1. Mn2Fe3PtNi2 (Pm), neutral antisite Ni on the Mn sublattice (Ni_Mn) (next to 6 Fe, 3 Mn, 1 Ni and 2 Pt), 32-atom supercell: r2SCAN+rVV10 DOS within ~0.4 eV of E_F 0.626 states/eV per atom, spin polarization near E_F -48.59 %, total spin magnetic moment of the cell 69.29 μB, largest atomic spin magnetic moment 3.743 μB